formula & system & theory & remark & Arrhenius activation energy of the reaction from the adsorbed state (250 °C) [eV] & log10 of the rate constant of the reaction from the adsorbed state in s⁻¹ (250 °C) & log10 of the reverse rate constant in s⁻¹ (250 °C) & log10 of the forward rate per site in s⁻¹, ignoring the reverse reaction (250 °C) \\
\hline
amorphous SiO2 with 4.1 OH per nm² & reaction O-H* + Ru(tmm)(CO)3 → O-Ru(CO)3(tmm·H)* (Ru(tmm)(CO)3 = tricarbonyl(trimethylenemethane)ruthenium) at a full inhibitor layer of butyl(dimethylamino)dimethylsilane (bound by SiMe2(nBu)(NMe2) + H* → SiC6H15* + C2H7N; 2.1 per nm²), less one molecule per cell,, 1.45 nm² cell, gas at 10 Pa & transition-state theory on ωB97M-V//r²SCAN+rVV10 & not checked against measurements; from a constrained structure, not a true saddle; one patch of a glass that a learned potential made; the slab has a lower form; with estimated vibrations & 1.37 & -1.3 & -0.8 & -8.6 \\